Simulation summary

At the r²SCAN on HSE06 geometries level, a C–P defect pair (C_O–P_Si) in low quartz (SiO2) (charge 0, spin 1/2, about C1 symmetry, nucleus: Si with 3 O at 1.62 to 1.63 Å and 1 C at 1.77 Å, 1.77 Å from the atom with the most spin) (remark: the isotropic part lacks core polarization) shows an isotropic hyperfine constant a(²⁹Si) of 50.6 MHz and an A_dip(²⁹Si) (A∥ = A_iso + 2A_dip) of -2.18 MHz.
According to DD-PBE0 on HSE06 geometries, an Au–O defect pair (Au_Si–O_i) in Si (charge 0, spin 1/2, about Cs symmetry, nucleus: Si with 4 Si at 2.33 to 2.36 Å, 4.72 Å from the atom with the most spin, mean of 2 alike) (remark: the isotropic part lacks core polarization) has an isotropic hyperfine constant a(²⁹Si) of -9.71 MHz and an A_dip(²⁹Si) (A∥ = A_iso + 2A_dip) of -2.45 MHz.
According to r²SCAN on HSE06 geometries, an Al–O defect pair (Al_Si–O_i) in beta-Si3N4 (charge 0, spin 1/2, about C1 symmetry, nucleus: Si with 4 N at 1.70 to 1.78 Å, 2.43 Å from the atom with the most spin) (remark: the isotropic part lacks core polarization) has an isotropic hyperfine constant a(²⁹Si) of 2.98 MHz and an A_dip(²⁹Si) (A∥ = A_iso + 2A_dip) of -0.56 MHz.
According to r²SCAN on HSE06 geometries, a Ga atom occupying a Si lattice site in 4H-SiC (4H polytype, charge 0, spin 1/2, on the hexagonal site of Si, about C1 symmetry, nucleus: Si with 4 C at 1.87 to 1.91 Å, 1.87 Å from the atom with the most spin) (remark: rough, as it's sensitive to the k-mesh; the isotropic part lacks core polarization) has an isotropic hyperfine constant a(²⁹Si) of 14.9 MHz and an A_dip(²⁹Si) (A∥ = A_iso + 2A_dip) of -1.68 MHz.
According to DD-PBE0 on HSE06 geometries, a Fe interstitial in zinc-blende SiGe (space group #216) (an ordered alloy, charge 0, spin 1, about Td symmetry, nucleus: Si with 4 Ge at 2.40 Å, 8.2 Å from the atom with the most spin, mean of 24 alike) (remark: the isotropic part lacks core polarization) has an isotropic hyperfine constant a(²⁹Si) of 0.88 MHz and an A_dip(²⁹Si) (A∥ = A_iso + 2A_dip) of -0.07 MHz.